At the r2SCAN, initial state alone level, Pt₄Zn₃Ge₅ (P4̄m2) (element: Pt) shows a mean Pt 4f7/2 core-electron binding energy (CEBE) neglecting final-state effects of 71.44 eV and a range of initial-state Pt 4f7/2 binding energies across sites of 0.24 eV.

According to HSE06, K₂Li(SCN)₃ (Pna2₁) has a theoretical lowest direct bandgap of 5.71 eV.

According to an optimally tuned hybrid (PBE-based), TlGaSn₂Se₆ (P1) has a tuned fraction of short-range exact exchange of 29.7 % and a ⟨r²⟩ − ⟨r⟩² of the Wannier function used for tuning of 3.33 Å².

According to r²SCAN, Pt2CdBi (P-6m2) has a formation energy from the elements of -0.3 eV/atom.

At the r²SCAN level, RbMnTe₂ (I4̄m2) shows a maximum atomic magnetic moment μ_max of 4.16 μ_B, a magnetic polarization J of 0.33 T, an unsigned degree of spin polarisation at EF of 100 % and an energy of the lowest non-ferromagnetic order relative to the ferromagnetic state of 31 meV per magnetic atom.

According to r2SCAN+rVV10, PbCl2-type tin dichloride has a formation energy from the elements of -1.2 eV/atom. Measurements on it find a formation enthalpy of -325.1 kJ/mol (298 K).

At the r²SCAN level, fresnoite-type Sr₂TiGe₂O₈ shows a formation energy from the elements of -2.7 eV/atom.

At the r2SCAN+rVV10 level, Mg2Zn2Ta2O9 (P-3c1) shows an atomic volume of 11 Å³/atom.

At the r2SCAN+rVV10 level, thorium oxide sulfide (P4/nmm) shows a static k value of 24.

According to r²SCAN, KTa₂S₄ (Pmm2) has a net spin moment of 0.0 μ_B/atom.

At the r²SCAN level, PrMoC₂ (Pnma) shows an rms group velocity of electrons at the Fermi energy of 3.92 10⁵ m/s.

According to r²SCAN, AgCrSe2 (R3m) has a D_calc of 6.23 g/cm3, a ΔE vs. competing phases of -9 meV per atom and a cohesive energy of 3.43 eV/atom.

According to HSE06, LiAgAs₂Te₄ (P2₁/m) has a theoretical VBM–CBM gap of 1.0 eV.

At the rev-vdW-DF2 level, Tl₄NbMoS₄ (Pm) shows a formation energy from the elements of -0.7 eV/atom.

At the r2SCAN+D4 level, HCl (P-6c2) shows a theoretical VBM–CBM gap of 6.3 eV.

According to r²SCAN, RhBe2Zn (Fm-3m) has a net spin moment of 0.0 μ_B/atom.